{"compound": "aminated m-HfO2(001) with 3.8 bridging NH2/nm² and 3.8 bridging OH/nm²", "system": "reaction MoO2Cl2 → MoO2Cl* + Cl*, 1.06 nm² cell", "method": "ωB97M-V//r²SCAN+rVV10", "remark": "r2SCAN+rVV10 missed its lab check on barriers; a lower path may exist; the slab has a lower form", "energy barrier with respect to the adsorbed state [eV]": 0.83, "TS energy relative to separated reactants [eV]": -1.17}
{"compound": "bare TiN(100)", "system": "reaction [C4H7O2]* + Ru(EtCp)2 → EtCp* + [C4H7O2]Ru(EtCp)* (Ru(EtCp)2 = bis(ethylcyclopentadienyl)ruthenium) at a full inhibitor layer of butanoic acid (bound by nPrCOOH → C4H7O2* + ½ H2; 5.6 per nm²), less one molecule per cell,, 1.78 nm² cell, gas at 10 Pa", "method": "transition-state theory on rev-vdW-DF2//r²SCAN+rVV10", "remark": "not checked against measurements; a lower path may exist; from a constrained structure, not a true saddle; with estimated vibrations", "activation energy for reaction out of the adsorbed state from the Arrhenius equation at 250 °C [eV]": 5.85, "log10 of the rate constant from the adsorbed state in s⁻¹ at 250 °C": -42.8, "log10 of the reaction probability per impingement at T = 250 °C": -56.1}